Calculated properties

Calculations on the (110) surface of HoSb [Fm-3m] (4.3 Å film) with PBEsol yield an EA of 4.1 eV.

With PBEsol, we obtain for CoNi3Pt2 [Pm] a total magnetic moment per atom of 0.7 μB/atom.

With PBEsol, we obtain for Zr4CuAu3In4 [P-43m] a volume of 21 Å3/atom.

Calculations on CsS3V [P-1] with PBEsol+DMFT yield a maximum long-time d-shell magnetic moment in the paramagnetic phase of 0.596 μ_B and a max. instantaneous d moment of 1.841 μ_B.

With r2SCAN, we obtain for CuFe2Ni3(110) surface [P4/mmm] (10.5 Å thick film) a total magnetic moment per atom of 1.3 μB/atom.

Calculations on ordered LaSi0.875Ge0.125 [Cm] with r2SCAN yield a volume of 26 Å3/atom.

With TASK, we obtain for a neutral native Si interstitial in Ge6Si5Sn [P2] (cell size N_atoms = 24) (remark: doubtful) a net μ_spin per cell of 0.188 μ_B and a maximum local spin moment of 0.013 μ_B.

Calculations on the (100) surface of RbO4Br [Pnma] (4.7 Å film) with HSE06 yield a surface formation energy of 0.1 J/m².

With PET-OMAD-S (machine-learned potential), we obtain for O8SiSrV2 [P-3] a volume of 13 Å3/atom.

With PET-OMat-S (machine-learned potential), we obtain for GaAlSb2 [Pca21] a heat of formation of 0.0 eV atom⁻¹.

With PBEsol, we obtain for Cu substituting for Zn (site 2 of 2) in BeZn4S5 [I-4m2] (1 in 20) (remark: doubtful: the moment doesn't fit the electron count, so bands are partly filled on this k-mesh) a calculated largest energy gap near the Fermi level of 2.220 eV and a calculated occupied-unoccupied gap of 0.000 eV.

With HSE06, we obtain for Ca2MgS3(11-20) surface [P-3m1] (9.7 Å thick film) a calculated E_gap of 3.0 eV.

With LDA, we obtain for Ba4O9Ta2 [P63/m] (remark: doubtful: it includes the strain energy of another functional's geometry) a heat of formation of -3.3 eV atom⁻¹.

Calculations on Al replacing B in dinickel boride [I4/mcm] (dopant: Al, 12.5%) with HSE06 yield a mean density of states in a window of roughly ±0.4 eV centred on E_F of 0.382 states/eV per atom.

Calculations on Co4NiPt3(010) surface [Immm] (7.5 Å thick film) with HSE06 (remark: doubtful: the cells may be in different spin or electronic states, so their differences needn't come from the stated change) yield a total magnetic moment per atom of 1.3 μB/atom.

Calculations on NdScO3 [Pnma] with MACE-MPA-0 (machine-learned potential) yield a heat of formation of -3.6 eV atom⁻¹.

With r2SCAN+D3(BJ), we obtain for Al6As5P(100) surface [C2] (6.0 Å thick film) an EA of 5.0 eV.

Calculations on Cu6InSn(11-20) surface [P-6m2] (5.4 Å thick film) with r2SCAN yield a surface formation energy of 1.0 J/m².

Calculations on a 2D sheet of ordered Hf0.25Zr0.75S2 [R-3m] (1-layer) with rev-vdW-DF2 yield an E_vac − E_VBM of 6.6 eV.

Calculations on Hf replacing Ta in Nb2RuTa2 [I4/mmm] (on 1 of 10 sublattice sites) with r2SCAN yield a mean density of states in a window of roughly ±0.4 eV centred on E_F of 0.636 states/eV per atom.

Calculations on the (010) surface of CaPtAl [Pbcm] (11.3 Å film) with r2SCAN yield an average nearest-neighbor distance ⟨d_NN⟩ of 2.650 Å, a film thickness t from the outermost nuclear positions of 10.27 Å and a closest atom–atom distance of 2.434 Å.

Calculations on As replacing Sb in C2CuSbSc4 [P-6m2] (on 1 of 4 sublattice sites) with r2SCAN+SOC (remark: doubtful: it includes the strain energy of another functional's geometry) yield a substitution energy of -0.3 eV.

Calculations on Hf3ZrCN2 [R3m] with MACE-MPA-0 (machine-learned potential) yield a minimum optical phonon frequency ω_min at the Γ point (imaginary modes negative) of 68.53 cm-1.

With DD-r2SCANH, we obtain for Re substituting for Zr (4-fold site) in Zr3GeO8 [I-42m] (16.7% Re) a calculated largest energy gap near the Fermi level of 3.584 eV, a calculated occupied-unoccupied gap of 3.584 eV and a net μ_spin per cell of 3 μ_B.